Simulation summary

According to LDA on r²SCAN+rVV10 geometries, a freestanding HfO2 membrane with (100) faces and 6 cation layers, derived from the polar oIII polymorph (Pca2_1) (polar axis c, 1×2 cell, bare, doped with 1 Al for Hf and 1 F for O per 51 Å² cell, dopants in the second cation layer) (remark: not checked against measurements; includes a lasting rearrangement of the host) has a solution energy per aluminum atom, corundum and HF in, monoclinic HfO2 and H2O out of -0.754 eV per Al and a vacuum-level step change ΔΔE_vac (doped minus undoped, dopant side minus opposite side) of 0.35 eV.